- electron-impact ion-pair formation from gas-phase RhS2 giving RhS⁺ and S⁻: r2SCAN-D4//ωB97X-D3(BJ) (remark: not checked against measurements; a ground state's spin is unsure; a species has a lower, rearranged form) 0 K thermochemical threshold energy 9.83 eV
- hydroxylated (-111) surface of monoclinic HfO2 with 2.3 terminal and 2.3 bridging OH groups per nm², Hf atom (in C4H11HfN2; bonded to 2 N and C, and to 2 O of the surface) of the adsorbed product of the step O-Hf(NMe2)3* → O-Hf(NMe2)(NMeCH2)* + HNMe2 (earlier: Hf(NMe2)4 binds at O-H and loses NMe2 as HNMe2), θ = 0.76 nm⁻²: PBEsol ΔSCF on r2SCAN+rVV10 geometries (remark: not checked against measurements; the product may have lower forms; less sure for a transition metal in a compound) Hf 4f7/2 core-level shift referenced to Hf bound to 4 N in gaseous TDMAH 0.30 eV
- the gas-phase dissociative electron attachment e⁻ + BFBr2 → BBr2 + F⁻: r2SCAN-D4//ωB97X-D3(BJ) (remark: not checked against measurements) 0 K thermochemical threshold energy 3.56 eV
- Si0.5Ge0.5(100)-(2×1), with one H on each dimer atom, etch step H(g) → H (on its neighbour Si), with the surface's Ge-Si parted (the first reaction of H• near the Ge-Si back bond of (*Si)2GeH2; once the site has reacted with 1 H2), at a site where one Si atom starts bonded to Si at 2.36, Ge at 2.38, Ge at 2.39, Ge at 2.40 Å, 1.22 nm² cell: r2SCAN+rVV10 (remark: this method missed its lab check on barriers; another bond may react more easily; no saddle was found; one random arrangement of the alloy; semilocal DFT tends to lower or remove radicals' barriers) energy barrier from the start of the reaction path 0.00 eV
- Re7B3 (P6_3mc, No. 186), cell and coordinates from the r²SCAN meta-GGA: HSE06 mean Fermi velocity vF 3.85 ×10⁵ m/s
- amorphous form of InGaZnO4, O atom (bonded to 3 In and 1 Zn; to 2 In and 2 Zn without the defect; 2.92 Å from the defect) at an O vacancy holding one H (charge -1; as H on metal; the missing O was bonded to 2 In, 1 Ga and 1 Zn; nearest metals In at 1.6 Å, In at 2.0 Å, Zn at 2.2 Å, Ga at 3.3 Å and Ga at 3.4 Å): r²SCAN (remark: not checked against measurements; a learned potential made the glass; metals trap two of the electrons, and in HSE06 such forms are almost never as stable as charge +1; without the cell's charged background, about 0.2 eV higher per unit of positive charge; with the core hole its sign may differ) O 1s BE shift (initial state only) vs. mean O BE of the defect-free film -0.16 eV, initial-state O 1s core-level binding energy shift relative to the same atom in the defect-free structure 0.35 eV
- rhombohedral Sb2Te3 (R-3m), Zn on Sb's site, with the pure elements as reservoirs: rev-vdW-DF2 with HSE06 band edges (remark: an unsure finite-size correction; not checked against measurements) formation energy with the Fermi level at midgap -0.34 eV, equilibrium charge state for a mid-gap Fermi level -1 e
- non-crystalline In–Ga–Zn oxide with [In]:[Ga]:[Zn] = 1:1:4, O atom (bonded to 3 Zn at 1.88 to 1.91 Å), pristine, quenched model 2: LAK on r2SCAN geometries (remark: such values missed their lab check; a learned potential made the glass) C_Q (e²qQ/h) of ¹⁷O 3.67 MHz